{"formula": "orthorhombic SnGeS2Se2", "sg": "P222", "xc": "MN15-L", "hole mass (harmonic mean over directions) [m_e]": 3.382}
{"formula": "Li2UBr6", "sg": "P-31c", "xc": "HISS", "remark": "not the ground state", "hole mass (harmonic mean over directions) [m_e]": 1.098, "largest spin moment on one atom [μB]": 1.940}
{"formula": "trigonal Hf2TiSiC4", "sg": "P3m1", "xc": "PBEsol", "remark": "doubtful", "hole mass (harmonic mean over directions) [m_e]": 3.838}
{"formula": "monoclinic BiSbGe2O7", "sg": "C2", "xc": "SG4", "hole mass (harmonic mean over directions) [m_e]": 1.318}